Computed values

compound; space group; system; functional; remark; result
one F atom on free-standing graphene with a single C vacancy whose 3 rim atoms are replaced by N; -; -; transition-state theory on RPBE-D3(0) on r2SCAN+rVV10 geometries; "not checked against measurements; the atom probably desorbs more easily than it passes; rough, by a factor of ten or more; no tunnelling"; "log_10[k(25 °C)/s⁻¹] for crossing the sheet-penetration barrier from the site where it lands -56.5; log_10[k(400 °C)/s⁻¹] for crossing the sheet-penetration barrier from the site where it lands -18.0"
Si–N bond-breaking reaction between HF2⁻ and a cluster mimicking silicon nitride (SiF3-N(SiH3)2) under aqueous conditions; -; 4 further explicit waters, etchant at 1 mol/L, associative path; ωB97M-V/SMD//B3LYP-D4; "this method missed its lab check; ωB97M-V's Si-N barriers are far below those from measured etch rates"; "ΔG‡ component at 25 °C from the electronic energy in vacuum 76.1 kJ mol⁻¹; continuum solvation contribution to the Gibbs energy of activation at 25 °C -50.1 kJ mol⁻¹; zero-point correction to the Gibbs free energy barrier at 25 °C -2.1 kJ mol⁻¹; thermal enthalpy component of the free energy barrier at 25 °C -2.7 kJ mol⁻¹; activation entropy term −TΔS‡ at 25 °C 7.6 kJ mol⁻¹"
cubic RhSi (rhodium silicide); P2_13; B20 structure, in shear on (001) along [100], other stresses relaxed; r2SCAN meta-GGA; -; "strain energy at 17.5% shear strain 108.4 meV/atom; strain energy at 18.4% shear strain 116.8 meV/atom; strain energy at 19.2% shear strain 124.6 meV/atom; strain energy at 21% shear strain 134.3 meV/atom"
SiH3N(CH3)2* → SiH2N(CH3)2* + H* on Cl-precovered, Si-terminated tetragonal MoSi2(112) (8.1 Cl/nm²); -; 1.24 nm² cell; RPBE//rev-vdW-DF2; "the surface itself rearranges; the layer has a lower arrangement that the search missed; the saddle has no imaginary mode on a rigid slab; may include a further rebuilding of the surface; the reactant is unbound in this method, so this means little"; forward barrier E_a,fwd, referenced to the adsorbed reactant 1.94 eV
O-precovered Mo(110) (10.7 O per nm²) with adsorbed MoF6; -; 1.12 nm² cell; r2SCAN+rVV10//rev-vdW-DF2; "the same calculation in rev-vdW-DF2 missed its lab check on clean surfaces; the layer rearranges into a higher form than its reference, and a lower one may exist; an adsorbed state may be short-lived; the layer has a lower arrangement that the search missed"; "adsorption energy ΔE_ads (exothermic negative) -2.13 eV; change in adsorption energy relative to the clean surface (positive = weaker binding) 1.24 eV"
SiO2 glass of ordinary density modelled by the bond-switching method; -; reaction Si-O + HCl → Si-Cl + H-O of one molecule with one Si-O bond, at one 1.62 Å bond picked as typical, with the attacked Si bonded to 4 O, and the leaving O to 2 Si at an angle of 156° to the bond; r2SCAN+rVV10; "not checked against measurements; the glass is a bond-switching model"; E(pre-reaction complex) − E(empty glass) − E(free molecule) -0.41 eV
amorphous HfO2 with 6.7 OH per nm²; -; band of the antisymmetric Hf-O stretch of OH bonded to two Hf (one mode per cell) at the reacting site after the step O-H* + HfCl4 → O-HfCl3* + HCl, 1.2 nm² cell; r2SCAN+rVV10; "such values missed their lab check in r2SCAN+rVV10; one small patch, and a learned potential made the glass; the product may have lower forms"; harmonic wavenumber 519 cm⁻¹
isolated Pt atom adsorbed on the bare (10-10) facet of wurtzite ZnO; -; -; r2SCAN+rVV10; "this method missed its lab check on barriers; the adatom is metastable, as it's lower once it enters or rearranges the surface"; lowest hopping diffusion barrier 0.527 eV
[MoO(C6H4O2)(OH)(H2O)] species in an aqueous medium; -; "distorted trigonal bipyramidal, doublet, ligand bound by 2 phenolic O; ligand, in any protonation state: catecholate"; ωB97M-V/SMD//B3LYP-D4 with no outer waters; -; "highest occupied molecular orbital (HOMO) energy -8.133 eV; LUMO energy (may be a diffuse state) -0.361 eV; solvation free energy (continuum model) -106.0 kJ mol⁻¹; molecular electric dipole moment 7.64 D"
an O vacancy near the interface of orthorhombic HfO2(100) on amorphous Al2O3; -; 2.8 Å into the orthorhombic HfO2 from interface 2, at a site bonded to 4 Hf; HSE06 hybrid DFT; "one site in one model; a metastable level; a nearby site is lower; a lower state of another sort isn't counted; this method missed its lab check"; "E(+2/+1) − E_v, orthorhombic HfO2 3.79 eV; thermodynamic (+2/+1) charge-state transition level below the CB minimum of orthorhombic-phase HfO2 2.24 eV; thermodynamic charge-state transition energy (+2/+1) measured from the valence band top of amorphous Al2O3 3.26 eV; E_c − E(+2/+1), amorphous Al2O3 2.17 eV"
the gas-phase dissociative ionization e⁻ + IrCp(vtms)(CO) → IrCp(CO) + SiMe3(vinyl)⁺ + 2 e⁻; -; vtms: vinyltrimethylsilane; B2GP-PLYP-D3(BJ)//ωB97X-D3(BJ); "not checked against measurements; a ground state's spin is unsure"; minimum energy thermochemically required for the reaction at 0 K 12.20 eV
isolated Nb adatom on a 1T-HfS2 monolayer; -; -; r2SCAN+rVV10; may depend on the cell and k-mesh; "nearest-neighbour distance to S at the saddle point for the most facile hop 2.35 angstrom; perpendicular height at the transition state for the most favourable hop, referenced to the clean surface's highest atom 0.96 angstrom; Bader charge at the saddle point of the lowest-barrier hop 1.09 e; absolute Hirshfeld spin moment of the adatom at the saddle point of the easiest hop 1.48 μ_B"
tetragonal W2N (ditungsten nitride); I4_1/amd; Re_i diffusion; r2SCAN meta-GGA; -; "Bader charge of Re in the lowest-energy configuration -0.56 e; magnetic moment of Re in the lowest-energy state 0 μ_B; defect-induced volume change upon relaxation, lowest-energy state 25.6 Å³; d_min(Re-W) in the lowest-energy configuration 2.36 angstrom; d_min(Re-N) in the lowest-energy configuration 2.59 angstrom"
CCHCH2CCCHCHC(a) → CCH2CHC(a) + CCHCHC(a) on oxygen-precovered rhodium (211) at 5.6 O nm⁻²; -; 1.07 nm² cell; harmonic transition-state theory on optB88-vdW//rev-vdW-DF2; "the same calculation in rev-vdW-DF2 missed its lab check on clean surfaces' barriers; the layer rearranges into a higher form than its reference, and a lower one may exist; the barrier may be too high, as the path starts above the reactants' lowest state; the saddle has no imaginary mode on a rigid slab; the surface itself rearranges; the search may have missed a lower arrangement of the layer"; log10 of the reverse rate constant in s⁻¹ at 300 °C, per site at unit coverages 0.1
amorphous indium-zinc oxide (1:2 In:Zn); -; "O atom (bonded to 2 In and 2 Zn; 2.98 Å from the defect) at an O vacancy (charge 0; the missing O was bonded to 2 In and 2 Zn; nearest metals In at 1.5 Å, Zn at 1.9 Å, Zn at 2.4 Å, In at 2.5 Å and Zn at 2.9 Å)"; HSE06 on r2SCAN geometries; "such values missed their lab check; a learned potential made the glass; includes a lasting rearrangement of the glass"; C_Q(¹⁷O) 3.51 MHz
4H-SiC; P63mc; Al on Si's site next to B on C's site, 4H polytype, charge -1, spin 1/2, on the hexagonal site of Si and the quasi-cubic site of C, about Cs symmetry, nucleus: Si with 3 C at 1.89 to 1.91 Å and 1 B at 1.91 Å, 1.91 Å from the atom with the most spin, mean of 2 alike; r2SCAN on HSE06 geometries; -; N↑ − N↓ in the atom's Voronoi cell 0.015 electrons
the gas-phase abstraction Rh(acac)(cod) + CH3 → Rh(CH3C(O)CHC(CH2)O)(cod) + CH4; -; acac: acetylacetonate, cod: 1,5-cyclooctadiene; transition-state theory with Eckart tunneling on ωB97M-V//ωB97X-D3(BJ); not checked against measurements; "log10 of the per-collision reaction probability at 100 °C in the high-pressure limit -9.0; log10 of the per-collision reaction probability at 200 °C in the high-pressure limit -8.1; log10 of the per-collision reaction probability at 300 °C in the high-pressure limit -7.4; log10 of the per-collision reaction probability at 400 °C in the high-pressure limit -6.9"
hydroxylated MgO(111), with 13.1 bridging OH per nm²; -; "reaction O-H* + Si2Cl6 → O-Si(SiCl3)Cl2* + HCl (first ligand exchange; SiCl3 = trichlorosilyl), 0.91 nm² cell"; r2SCAN+rVV10; -; final-state Si–O bond length (new bond) 1.58 angstrom
Co(CH2CHCH2)(CO)3(ads) → Co(CO)3(ads) + CH2CHCH2(ads) on CoSi2(111) (Si termination, Co precoverage 6.1 nm⁻²); -; 1.49 nm² cell; harmonic transition-state theory on optB88-vdW//rev-vdW-DF2; "the same calculation in rev-vdW-DF2 missed its lab check on clean surfaces' barriers; the barrier may be far too high, as the path may not begin at the reactant's lowest pose; a lower path, on which other bonds change too, may exist; only an estimate, as no saddle converged; may be too fast, as any rise to the separated fragments isn't counted"; base-10 logarithm of the reactive sticking coefficient at 300 °C 0.0
Ru; P63/mmc; Ti-B pair (Ti on Ru's site and interstitial B), 96-site supercell, 2.12 Å apart, sharing 2 host neighbours, B beside 5 Ru; PBEsol on rescaled r2SCAN geometries; not checked against measurements; E_bind (> 0 attractive, < 0 repulsive) 0.173 eV
h-boron nitride; -; carbon–silicon defect pair (C_B–Si_B), at the measured lattice, charge +1, spin 1/2, about C1 symmetry, nucleus: N with 2 B at 1.41 to 1.44 Å and 1 Si at 1.68 Å, 1.68 Å from the atom with the most spin; PBEsol on HSE06 geometries; -; "¹⁴N isotropic hyperfine coupling constant 14.8 MHz; dipolar hyperfine coupling T of ¹⁴N (A∥ = A_iso + 2T) 3.53 MHz; ¹⁴N NQCC -1.30 MHz; N↑ − N↓ in the atom's Voronoi cell 0.066 electrons"
solid Cu(C5H2F7N2)2 (C5H2F7N2 has SMILES N=C(C(F)=C([NH-])C(F)(F)F)C(F)(F)F); -; molecular crystal, space group P42/n, 4 formula units per primitive cell; rev-vdW-DF2; "this method missed its lab check on differences between like compounds; melting and decomposition are ignored; this method overstates metal-organics' vapor pressures, on average over tenfold; this functional's sublimation energies depend on the pseudopotentials"; "decadic logarithm of the saturation pressure p_sat in Pa at 25 °C -2.3; decadic logarithm of the saturation pressure p_sat in Pa at 75 °C 0.4; decadic logarithm of the saturation pressure p_sat in Pa at 125 °C 2.4; decadic logarithm of the saturation pressure p_sat in Pa at 175 °C 3.9; T_sub(P_vap = 1 Torr) 391 K"
β-Ga2O3; C2/m; Fe on Ga's site next to interstitial H, on the Ga site with 6 O neighbours at a mean 2.00 Å, net spin 4 μB at charge +2 and 5 μB at charge +1; DD-r2SCAN; "the pair isn't bound at some charges; from an extrapolated curve; such values missed their lab check"; "relaxation energy in charge state +2, from the equilibrium geometry of charge state +1 0.93 eV; S_HR in charge state +2, from the geometry of charge state +1 19"
low-density amorphous InGaZnO4 (5.53 g/cm³); -; O atom (neighbours Zn at 1.91 Å (which has 5 O), Zn at 1.95 Å (5 O), In at 2.19 Å (6 O), In at 2.49 Å (5 O)), defect-free, quenched sample 7, 1 eV broadening, energy scale calibrated to ZnO's measured peak; r2SCAN with a full core hole; "not checked against measurements; a learned potential made the glass"; "O K-edge XANES peak height (absolute cross section, peak 1 of 5) 0.85 Mb; oxygen K-edge photoabsorption cross section at peak 2 of 5 0.83 Mb; O K-edge XAS peak height (absolute cross section, 3rd of 5 peaks) 0.77 Mb; maximum cross-section of the 4th of 5 peaks in the O K-edge absorption spectrum 0.51 Mb; maximum cross-section of the 5th of 5 peaks in the O K-edge absorption spectrum 0.37 Mb"